First-principles data

Compound, Space group, System, Method, Remark, Result
Al in place of one W atom 4.4 Å below the W(110) surface, -, -, RPBE on rescaled rev-vdW-DF2 geometries, the same calculation in rev-vdW-DF2 missed its lab check on pure metals, "substitution energy (Al taken from solid Al, W returned to solid W) 0.07 eV"
amorphous InGaZnO4 of low density (4.75 g/cm³), -, "O atom (bonded to 1 In, 1 Ga and 1 Zn; 3.93 Å from the defect) at interstitial H (charge +1; as a hydroxyl; nearest metals Ga at 2.2 Å, Zn at 2.3 Å, Zn at 2.4 Å, In at 3.1 Å and Ga at 3.1 Å)", HSE06 on r2SCAN geometries, such values missed their lab check; a learned potential made the glass; includes a lasting rearrangement of the glass, quadrupole coupling C_Q of ¹⁷O 4.46 MHz
amorphous InGaO_x (In/Ga = 3/1), -, "O atom (bonded to 4 In; 3.55 Å from the defect) at interstitial H (charge +1; as a hydroxyl; nearest metals Ga at 2.4 Å, In at 2.5 Å, Ga at 2.5 Å, In at 2.6 Å and In at 3.3 Å)", r2SCAN meta-GGA, "not checked against measurements; a learned potential made the glass; without the cell's charged background, about 0.2 eV higher per unit of positive charge; with the core hole its sign may differ", initial-state O 1s binding-energy shift (relative to its element's mean in the defect-free film) -0.61 eV; initial-state O 1s binding-energy shift (relative to the same atom without the defect) 0.05 eV
amorphous SiO2 film surface with an areal OH density of 4.1/nm², -, "reaction Hacac → acac* + H* (by O-H scission, opening one of the surface's Si-O bonds; Hacac = acetylacetone (enol)), lateral cell area 1.45 nm², under 10 Pa of gas", transition-state theory on ωB97M-V//r2SCAN+rVV10, "r2SCAN+rVV10 missed its lab check on sticking probabilities; one patch of a glass that a learned potential made; the product can fall back, so it assumes a further step that takes 1 s; the slab has a lower form; with estimated vibrations", "log10 of the net rate per site in s⁻¹, ignoring competing reactions (150 °C) -5.0; log10 of the net rate per site in s⁻¹, ignoring competing reactions (250 °C) -5.0; log10 of the net rate per site in s⁻¹, ignoring competing reactions (350 °C) -6.5; log10 of the net rate per site in s⁻¹, ignoring competing reactions (450 °C) -7.7"
"Si(100)-(2×1):H,OH (one of each per dimer, OH at the same end of every dimer in a row)", -, "band of the Si-O stretch of OH bonded to Si (4 modes per cell), 1.2 nm² supercell", r2SCAN+rVV10, -, mean length of the stretching bonds 1.667 Å; Cartesian force constant between the bond's two atoms (along the bond) 23.5 eV/Å²
"thermal ALD of Mo on Mo(110) from Mo((CH3)3CN)2Cl2, then B2H6", -, "doses: 10 Pa for 2 s then 100 Pa for 10 s, with 5 s purges", a mean-field microkinetic model on rev-vdW-DF2 (worse than guessing on published processes), "this model missed its lab check; the model has no sink for the precursor's carbon, so any that stays limits growth; saturation is unsure, as dense layers rebuild the surface; no growth of Mo, with solid B favoured; that may be false, as this functional puts deposition too far uphill", net Mo growth per cycle (200 °C) 0.00 atoms/nm²; net Mo growth per cycle (300 °C) 0.00 atoms/nm²; net Mo growth per cycle (400 °C) 0.00 atoms/nm²
NiAs-type rhodium monotelluride, -, crystal structure from r2SCAN, LAK, -, "product ρλ of resistivity and mean free path (constant mean free path, along a) 12.9 ×10⁻¹⁶ Ω m²; product ρλ of resistivity and mean free path (constant mean free path, along c) 7.75 ×10⁻¹⁶ Ω m²; product ρλ of resistivity and mean free path (constant mean free path, from the conductivity's mean over directions) 10.6 ×10⁻¹⁶ Ω m²"
Ga in place of one Al atom 4.0 Å below the Al-terminated Al3Ti(110) surface, -, -, BEEF-vdW on rescaled rev-vdW-DF2 geometries, the same calculation in rev-vdW-DF2 missed its lab check on pure metals, "substitution energy (Ga taken from gaseous GaH3 minus 3/2 H2, Al returned to solid Al) -1.35 eV"
monoclinic hafnium dioxide, No. 14, "interstitial cobalt atom (Co_{i}), charge +2, spin 1/2, about Ci symmetry, nucleus: O with 1 Co at 1.87 Å and 3 Hf at 2.14 to 2.19 Å, 1.87 Å from the atom with the most spin, mean of 2 alike", HSE06 hybrid DFT, -, isotropic ¹⁷O hyperfine coupling a -0.55 MHz; axial ¹⁷O hyperfine coupling b (A∥ = a + 2b) -2.66 MHz; quadrupole coupling eQVzz/h of ¹⁷O -3.57 MHz; field-gradient asymmetry η 0.44; net spin on the atom (in its Voronoi cell) -0.008 electrons; net p spin on the atom (in its PAW sphere) -0.009 electrons
gas-phase dissociation CrO2H(OiPr) → CrO2H + OiPr, -, -, r2SCAN-D4//ωB97X-D3(BJ), not checked against measurements; the double hybrid and the other functionals disagree, bond dissociation energy at 0 K 3.94 eV
c-C(CCH)CCHCHCH on NiSi(111) with mixed Ni/Si termination, -, -, RPBE//rev-vdW-DF2, the same calculation in rev-vdW-DF2 missed its lab check, formation energy (against CH4(g) and H2(g)) 9.71 eV
"AB-type thermal ALD process (A = Ti(C6H6)2, B = SiH3CH3) for TiSi2 on Si-terminated TiSi2(111) in the C54 structure", -, "doses: 10 Pa for 2 s then 100 Pa for 10 s, with 5 s purges", a mean-field microkinetic model on RPBE//rev-vdW-DF2 (worse than guessing on published processes), "this model missed its lab check; the model has no sink for the precursor's carbon, so any that stays limits growth; saturation is unsure, as dense layers rebuild the surface; no growth of TiSi2, with solid C favoured; that may be false, as this functional puts deposition too far uphill", net Si growth per cycle (200 °C) 0.00 atoms/nm²; net Ti growth per cycle (200 °C) 0.00 atoms/nm²; net Si growth per cycle (300 °C) 0.00 atoms/nm²; net Ti growth per cycle (300 °C) 0.00 atoms/nm²; net Si growth per cycle (400 °C) 0.00 atoms/nm²; net Ti growth per cycle (400 °C) 0.00 atoms/nm²
reaction Ru(cymene)(chd)(g) + 16 (CH3)2NNH2(g) → Ru(s) + 16 CH3NCH2(g) + 16 HCN(g) + 27 H2(g), -, "chd: 1,3-cyclohexadiene, cymene: p-cymene", r2SCAN+rVV10//rev-vdW-DF2, "this method missed its lab check, putting depositions too far uphill", electronic reaction energy 35.33 eV; reaction free energy with each gas at 1 bar (200 °C) -1.89 eV; reaction free energy with each gas at 1 bar (300 °C) -8.00 eV; reaction free energy with each gas at 1 bar (400 °C) -14.20 eV
gas-phase dissociative electron attachment e⁻ + GeMe3(NHtBu) → GeMe3 + NHtBu⁻, -, -, r2SCAN-D4//ωB97X-D3(BJ), not checked against measurements, thermochemical threshold energy at 0 K 2.61 eV
tetragonal perovskite barium titanium oxide, -, "phosphorus substitutional on oxygen (P_{O}), lattice site of multiplicity 1 and Wyckoff letter b, bonded to 2 Ti, bond lengths averaging 2.05 Å", r2SCAN with HSE06 band edges, the perfect host is probably unstable at 0 K; the host's gap is unsure; this method missed its lab check, transition level above valence band (+3/-1) 2.48 eV; transition level below conduction band (+3/-1) 0.83 eV
reaction Al(CH3)2I(a) → Al(CH3)2(a) + I(a) on Al-terminated γ-TiAl(110), -, -, harmonic transition-state theory on RPBE//rev-vdW-DF2, "no saddle, as the path falls straight to the products; a reactant or product has no intact minimum; further bonds break past the saddle", "log10 of the backward rate constant in s⁻¹ (300 °C, per site at unit coverages) 11.6"